## beta-Ga2O3 (C2/m) containing 1.6×10²¹ manganese atoms per cubic centimeter in place of 4.17% of its gallium atoms, neutral impurity under periodic boundary conditions, site surrounded by 6 O, site-symmetry group m (C_s), cell held at the undoped r2SCAN lattice, without spin-orbit coupling
DFT (r2SCAN) results
remark: not checked against measurements; another form is close in energy, and other methods may prefer it
calculated mean energy of the lowest majority-spin Mn d level in the gap (above the valence band edge): 1.81 eV
calculated bottom of the lowest majority-spin Mn d level in the gap (above the valence band edge): 1.74 eV
calculated top of the lowest majority-spin Mn d level in the gap (above the valence band edge): 1.88 eV
filling of the lowest majority-spin Mn d level in the gap: 100 %
share on Mn of the lowest majority-spin Mn d level in the gap: 60 %

## heavily manganese-doped ZnO (P63mc, 6.25% of the zinc replaced, 2.6×10²¹ dopant atoms/cm³), periodic dopants in charge state q = 0, undoped lattice parameters from r2SCAN, w/o SOC
LAK on r2SCAN geometries results
remark: not checked against measurements; the valence band edge is ill-defined
calculated mean energy of the lowest majority-spin Mn d level in the gap (above the valence band edge): 0.080 eV
calculated bottom of the lowest majority-spin Mn d level in the gap (above the valence band edge): 0.01 eV
calculated top of the lowest majority-spin Mn d level in the gap (above the valence band edge): 0.19 eV
filling of the lowest majority-spin Mn d level in the gap: 100 %
share on Mn of the lowest majority-spin Mn d level in the gap: 70 %

## 4H-SiC:Mn (P63mc, [Mn] = 1.3×10²¹ cm⁻³, 2.78% of Si sites), neutral impurity under periodic boundary conditions, cubic-like (k) site surrounded by 4 C, site-symmetry group 3m, cell held at the undoped r2SCAN lattice, without spin-orbit coupling
HSE06 on r2SCAN geometries results
remark: not checked against measurements; another form is close in energy, and other methods may prefer it
calculated mean energy of the lowest majority-spin Mn d level in the gap (above the valence band edge): 0.91 eV
calculated bottom of the lowest majority-spin Mn d level in the gap (above the valence band edge): 0.91 eV
calculated top of the lowest majority-spin Mn d level in the gap (above the valence band edge): 0.91 eV
filling of the lowest majority-spin Mn d level in the gap: 100 %
share on Mn of the lowest majority-spin Mn d level in the gap: 44 %